Simulation summary

r2SCAN+D4 predicts that YOCl (R-3m) (orbitals: Cl O Y) has a share of Y d at the bottom of a free layer's empty states of 84 %.